DFT results

PBE+D3(BJ) run on tetragonal Cs2AgInBr2Cl4 (I4/mmm) finished: ΔE_f = -1.48 eV atom⁻¹
PBEsol run on orthorhombic HfO2 (P2_12_12), N substitutional on O (site 3 of 3), 6.25% N finished: M_tot per cell = 1 μ_B, maximum site-projected spin moment = 0.512 μ_B
PBE run on trigonal CoNiAs2(11-20) surface (P-3m1), 3.6 Å film finished: average nearest-neighbor distance ⟨d_NN⟩ = 2.324 Å, z_max − z_min of the slab's atomic positions = 2.390 Å, shortest interatomic distance = 2.312 Å
PBEsol run on hexagonal TaN(10-10) surface (P6_3/mmc), 10.2 Å film finished: calculated band gap = 0.00 eV; vs measured: bulk TaN (ε, hexagonal, P-62m): band gap 0 eV (a metal, no gap)
MACE-MPA-0 (machine-learned potential) run on tetragonal Zr2OsCu (P4/mmm) finished: C44 = 57.17 GPa, Poisson's ratio (Hill) = 0.348, aggregate compressional wave velocity V_P = 4.691 km/s, aggregate shear-wave velocity V_S = 2.265 km/s, Debye temperature from elastic wave velocities = 290.7 K
PBE+D4 run on L12 AuAg3 (Pm-3m), (111) surface, 9.6 Å film (remark: doubtful) finished: near-Fermi-level density of states (DOS, window half-width ≈ 0.2 eV) = 0.232 states/eV per atom
PBE run on trigonal NiCoS2(10-10) surface (P-3m1), 11.6 Å film (remark: doubtful: it includes the strain energy of another functional's geometry) finished: surface energy σ = 0.36 J m⁻²
r²SCAN run on cubic SnPb3SeS3 (Pm-3m) (remark: doubtful: it includes the strain energy of another functional's geometry) finished: ΔE_mix vs. Pm-3m Pb4SeS3 and Pm-3m Sn4SeS3 = 10.95 meV per atom
rVV10 run on trigonal HfWS2Se2 (P3m1) finished: near-Fermi-level density of states (DOS, window half-width ≈ 0.4 eV) = 0.192 states/eV per atom
HSE06@PBE run on monoclinic LiSbSe2(010) surface (P2_1/m), 17.2 Å film (remark: doubtful: the step to a band edge, which was taken from another method's bands, may not hold here) finished: calculated E_g (direct) = 0.737 eV
HSE03 run on rock-salt PbSe(001) surface, 15.3 Å film finished: calculated band gap = 0.97 eV; vs measured: bulk PbSe (rocksalt, Fm-3m): band gap 0.26 eV (direct)
r²SCAN run on trigonal GaAl2As3 (P3m1) finished: a = 4.014 Å, lattice constant c = 9.817 Å